Calculated properties

PBEsol on HSE06 geometries predicts that Au on Si's site next to interstitial Na in diamond cubic Si (space group Fd-3m) (charge +1, spin 1/2, about Cs symmetry, nucleus: Si with 3 Si at 2.28 to 2.47 Å, 1 Au at 2.49 Å and 1 Na at 2.57 Å, 3.84 Å from the atom with the most spin) (remark: the ground state is unsure) has an atomic spin population (Voronoi partitioning) of 0.011 electrons. HISS predicts that Ti on Ga's site with added H near the interface of amorphous Al2O3 on β-Ga2O3(-201) (at a depth of 2.3 Å inside the β-Ga<sub>2</sub>O<sub>3</sub>, measured from interface 1) (remark: one site in one model; shallow levels aren't counted; its depth differs with its charge) has a thermodynamically stable charge state with Fermi level at the valence band edge of β-Ga<sub>2</sub>O<sub>3</sub> of 2 e and a stable charge state at E<sub>F</sub> = CBM of β-Ga<sub>2</sub>O<sub>3</sub> of -1 e. DFT-HSE06 gives a Si dangling bond (backed by two Si and one Ge) with added F near the interface of nitrided SiO2 on Si0.75Ge0.25(110) strained to Si (1.0 Å into the Si0.75Ge0.25 from interface 2) (remark: one site in one model) a total spin moment in charge state 0 of 0.00 μ_B, a F–Si bond length, the shortest bond of the F atom, in charge state 0 of 1.613 Å and an atomic charge of F in the intrinsic atomic orbital basis, charge state 0 of -0.54 e. ωB97M-V/C-PCM//B3LYP-D4 predicts that aqueous-phase Ge–H bond breaking induced by NH<sub>2</sub>O⁻ in the GeH<sub>2</sub>(SiH<sub>3</sub>)–H cluster representing SiGe (3 extra explicit H2O, [etchant] = 1 M, associative pathway) (remark: this method missed its lab check) has a ΔG(separated reactants → reactant complex) at 25 °C of 37.8 kJ mol⁻¹, a free energy ΔG of the reaction intermediate referenced to infinitely separated reactants (adduct, 25 °C) of 78.4 kJ mol⁻¹, a free energy of the Ge–H cleavage/H-transfer transition state TS2 at 25 °C relative to the reactants at infinite separation of 118.2 kJ mol⁻¹ and a Gibbs free energy of the product complex relative to the separated reactants at 25 °C of 19.3 kJ mol⁻¹. DFT-HSE06 predicts that the Va<sub>O</sub>–H<sub>i</sub> complex in m-HfO<sub>2</sub> (at the O site with 4 Hf neighbors (average distance 2.20 Å), spin moment 1 μB in the 0 charge state and 0 μB in the -1 charge state, with the 0 charge state in a metastable structure) (remark: one charge is never the lowest (negative U)) has a mass-weighted structural difference ΔQ = (Σ m<sub>i</sub> ΔR_i²)^½ between charge states 0 and -1 of 4.34 amu^½ Å and a maximum ionic displacement between the 0 and -1 charge states of 1.56 Å. HSE06 on r2SCAN geometries predicts that ZnSe (F-43m) with Na on 3.12% of the Zn sites (6.9×10²⁰ cm⁻³) (periodic array of neutral dopants, at the undoped r2SCAN lattice, no spin-orbit coupling) (remark: this method missed its lab check) has a Burstein–Moss shift of the undoped host at the same hole concentration in the rigid-band approximation of 0.279 eV, a hole optical mass from rigid-band filling of the pure host to the same carrier concentration of 0.672 m0 and an unscreened intraband plasma energy ħω_p of the dopant-free host with the Fermi level rigidly shifted to the same hole density of 1.19 eV. r2SCAN ΔSCF on r2SCAN+rVV10 geometries gives a surface Zn atom (bonded to 4 O; 2.6 Å below the adsorbate-free surface's top heavy atom) beside the adsorbed product of the step O-Si(OEt)3* + H2O → O-Si(OH)(OEt)2* + EtOH (earlier: Si(OEt)4 binds at O-H and loses OEt as EtOH) on OH-terminated amorphous InGaZnO<sub>4</sub> (6.9 OH nm⁻²) (at a coverage of 0.86/nm²) (remark: its lab check passed, but had no case like this; one small patch, and a learned potential made the glass; the surface is metastable, as it has a lower form; its calibration, in a metal, may not carry over; the product may have lower forms) a Zn 2p3/2 core ionization energy (relative to the vacuum level of the surface with no adsorbate, calibrated using one experimental peak) of 1025.94 eV. LAK on r2SCAN geometries predicts that an O atom (bonded to 4 In; 3.40 Å from the defect) at an O vacancy holding one H (charge +1; as H on metal; the missing O was bonded to 4 In; nearest metals In at 2.0 Å, In at 2.3 Å, In at 2.4 Å, In at 2.5 Å and In at 3.3 Å) in amorphous InGaO_x (In/Ga = 2/1) (remark: such values missed their lab check; a learned potential made the glass; includes a lasting rearrangement of the glass) has a ¹⁷O NMR quadrupolar coupling parameter C_Q of 1.61 MHz. TASK on r2SCAN geometries gives wurtzite CdS (P6₃mc) in which Ga replaces 6.25% of the Cd atoms, a dopant density of 1.2×10²¹ cm⁻³ (periodic impurity array (q = 0), undoped r2SCAN+rVV10 latt. params., w/o SOC) (remark: the same calculation in HSE06 missed its lab check; the Fermi level is uncertain) an E<sub>F</sub> relative to the VB edge of 3.595 eV and an increase in the optical gap ΔE<sub>g</sub>,opt of 0.901 eV. RPBE on r2SCAN geometries predicts that a PKA on the Sb sublattice of AlSb (space group F-43m, cubic) (144-atom simulation box at 0 K, one trajectory at recoil energy 14.3 eV, 4 bonded Al neighbours, knock-on along [0.32 -0.48 1] at 26° to the direction towards one of them, Al atom 2.4 Å forward along the recoil axis and 1.2 Å off it) (remark: not checked against measurements) has a stored energy of the relaxed damage of 3.88 eV. transition-state theory on rev-vdW-DF2//r2SCAN+rVV10 gives the reaction CH3* + H* → CH4(g) (recombinative desorption) at two bonded surface atoms (Ga-CH3 and Sb-H) on otherwise clean GaSb(110) (1.58 nm² cell) (remark: r2SCAN+rVV10 missed its lab check on barriers) a decadic logarithm of the kinetic constant for passing over the barrier, k in s⁻¹, at 400 °C of 3.7, a decadic logarithm of the kinetic constant for passing over the barrier, k in s⁻¹, at 550 °C of 5.4 and a decadic logarithm of the kinetic constant for passing over the barrier, k in s⁻¹, at 700 °C of 6.6. RPBE//r2SCAN+rVV10 predicts that the reaction Fe* + 2 Cl* + en(g) → Fe vacancy + FeCl2(en)(g) (en = ethylenediamine) at a top Fe atom (originally bonded to 5 Cl) on (10-14)-oriented FeCl<sub>2</sub> surface (1.50 nm² surface cell) (remark: not checked against measurements; includes a rearrangement of the surface; its electronic state is in doubt; the vacancy's form may be peculiar to r2SCAN+rVV10) has an overall reaction energy, normalised to the number of atoms removed of -1.25 eV. DFT-HSE06 predicts that Cr<sub>Sn</sub> in rutile SnO<sub>2</sub> (space group P4<sub>2</sub>/mnm, tetragonal) (net magnetization 2 μB (q = +2), 1 μB (q = +1)) (remark: the spin is unsure; from an extrapolated curve; such barriers missed their lab check, and real ones can be far lower) has a height of the crossing point above the initial-state minimum in the configuration coordinate diagram, electron capture at q = +2 of 0.43 eV, a ΔE<sub>b</sub> for e⁻ capture (Marcus), initial charge state +2 of 0.40 eV and a Marcus-theory energy barrier to hole capture, initial charge +1 of 0.17 eV. LAK on r2SCAN geometries predicts that a Zn atom (bonded to 4 O; to 5 O without the defect; 3.58 Å from the defect) at interstitial H (charge -1; as a hydroxyl; nearest metals Zn at 2.3 Å, In at 2.5 Å, Ga at 2.8 Å, In at 3.0 Å and Zn at 3.2 Å) in a-InGaZnO (In:Ga:Zn = 5:1:6) (remark: such values missed their lab check; a learned potential made the glass; it may ionize in a larger cell; metals trap two of the electrons, and in HSE06 such forms are almost never as stable as charge +1; includes a lasting rearrangement of the glass; the sign means little, as η is near 1) has a zinc-67 quadrupolar coupling C_Q of 20.4 MHz. r2SCAN+rVV10 predicts that a shorted capacitor of polar (Pca21) Hf0.5Zr0.5O2 (001) between Ti-ended TiC(111) electrodes (8 cation planes thick, ordered alloy, rock-salt TiC strained to fit the film, abrupt single-domain model, polarization counted from cubic fluorite, polarized from bottom to top, with one O moved from the film's outermost layer into the electrode at the bottom interface, one per 79 Å², neutral cell, planes counted from the interface that the polarization points away from) (remark: not checked against measurements; an electrode reconstructed; the defect may be spread over several sites; the film became distorted at an interface) has an average Bader charge of the cations in cation plane 1 of 2.24 e, an average Bader charge of the cations in cation plane 2 of 2.67 e, an average Bader charge of the cations in cation plane 3 of 2.67 e, an average Bader charge of the cations in cation plane 4 of 2.67 e, an average Bader charge of the cations in cation plane 5 of 2.67 e and an average Bader charge of the cations in cation plane 6 of 2.64 e. HSE06-D3(BJ)//r2SCAN+rVV10 predicts that the ligand transfer O* + CF4 → O-CF3* + F*, which hands F to a top Ti atom (originally bonded to 5 O) on bare anatase TiO2(101) (1.55 nm² cell) (remark: not checked against measurements) has an energy barrier from the adsorbed state of 2.66 eV, a transition state energy with respect to the separated reactants of 2.43 eV, a backward reaction barrier of 3.63 eV and an effective barrier, defined as the largest rise from any state to a later state of 2.66 eV. r2SCAN+rVV10 gives the reaction AlCl3 → AlCl2* + Cl* (dissociative adsorption) on pristine Co(0001) surface (0.84 nm² surface cell) (remark: this method missed its lab check on barriers; a barrierless path may exist; a higher saddle may lie on the way; the saddle covers only a later part of the step; the saddle may be that of another motion) an E<sub>a</sub> from the start of the path of 0.03 eV and an E<sub>TS</sub> relative to separated reactants of -2.19 eV. r2SCAN on r2SCAN+rVV10 geometries gives the reaction B-C + CH3OH → B-OCH3 + H-C of one molecule with one B-C bond in a-SiBCN containing 8 at.% H (Si<sub>28</sub>B<sub>24</sub>N<sub>54</sub>C<sub>8</sub>H<sub>10</sub> cell) (at one 1.6 Å bond taken as typical, where the attacked boron bonds to 2 N and 1 C and the departing carbon to 2 B and 2 Si, making angles of 92°, 118° and 121° with the bond) (remark: not checked against measurements; the glass is a bond-switching model; other bonds change too; this glass's gap and easiest reactions may be those of defects) a relative energy ΔE of the reactant complex (free gas + empty glass = 0) of -0.60 eV. r2SCAN-D4/SMD//B3LYP-D4 predicts that aqueous-phase scission of the aluminum–oxygen bond in AlF<sub>2</sub>(H<sub>2</sub>O)-OAl(OH)<sub>2</sub>(H<sub>2</sub>O) (a molecular model for Al<sub>2</sub>O<sub>3</sub>) by the F⁻ ion (3 additional explicit waters, etchant concentration 1 mol/L, via initial coordination of the entering group to the metal) (remark: this method missed its lab check; includes the metal's uptake of water; the metal may hold too few waters; forms with a further bridge, which can be much lower, were left out) has a ΔG(separated reactants → reactant complex) at 25 °C of -35.8 kJ mol⁻¹ and a Gibbs free energy of the product complex relative to the separated reactants at 25 °C of -47.8 kJ mol⁻¹. DFT-r2SCAN gives an In atom (bonded to 5 O; 3.62 Å from the defect) at an O vacancy (charge +2; the missing O was bonded to 2 In and 1 Zn; nearest metals Zn at 2.2 Å, In at 2.3 Å, In at 2.4 Å, Zn at 2.7 Å and In at 3.0 Å) in amorphous In-Ga-Zn oxide (In:Ga:Zn = 3:1:2) (remark: not checked against measurements; a learned potential made the glass; includes a lasting rearrangement of the glass; without the cell's charged background, about 0.2 eV higher per unit of positive charge; with the core hole its sign may differ) an initial-state In 1s core-level shift (CLS) from the mean In binding energy in the defect-free film of 0.07 eV and a defect-induced initial-state shift in the In 1s binding energy of the same atom of 0.23 eV. r2SCAN+rVV10 predicts that the etch step (*Ge)2(*GeF)GeF + F(g) → (*Ge)2GeF2 + *GeF• (F• breaking the Ge-Ge dimer bond) on Ge(100)-(2×1) passivated with one F per dimer atom (two per dimer) (1.28 nm² surface cell) (remark: not checked against measurements) has a reaction energy referenced to the separated reactants of -3.74 eV. B3LYP-D4/C-PCM predicts that the initial intermediate in aqueous-phase Si–O bond breaking by H<sub>3</sub>PO<sub>4</sub> in the SiF<sub>3</sub>–OSi(OH)<sub>3</sub> cluster model of SiO<sub>2</sub> (1 further explicit water, etchant at 1 mol/L, associative path; at this point: adduct) has a distance between the central Si and the leaving O of 1.640 Å. DFT-r2SCAN predicts that BP (F-43m) with Sn on 1.56% of the B sites (6.7×10²⁰ cm⁻³) (periodic array of neutral dopants, at the undoped r2SCAN lattice, no spin-orbit coupling) (remark: not checked against measurements) has a Fermi level referenced to the CBM in the charged, jellium-compensated undoped cell with as many conduction electrons of 0.193 eV. PBEsol (partly with r2SCAN force constants) + T-matrix and Boltzmann transport predicts that Cr<sub>Al</sub> in AlN (neutral charge state, spin moment 3 μ<sub>B</sub>, defect density 1×10²⁰ cm⁻³) (remark: the same calculation in r2SCAN missed its lab check; leaves out scattering by the defect's spin or reorientation; from a small supercell, whose images affect the defect strongly; the force constants are rough; sensitive to a small gap between the defect's levels) has a mean phonon relaxation rate due to defect scattering at 2 THz of 5.6 ns⁻¹, a mean phonon relaxation rate due to defect scattering at 3 THz of 71 ns⁻¹, a mean phonon relaxation rate due to defect scattering at 4 THz of 190 ns⁻¹, a mean phonon relaxation rate due to defect scattering at 6 THz of 140 ns⁻¹, a mean phonon relaxation rate due to defect scattering at 8 THz of 84 ns⁻¹ and a mean phonon relaxation rate due to defect scattering at 12 THz of 65 ns⁻¹.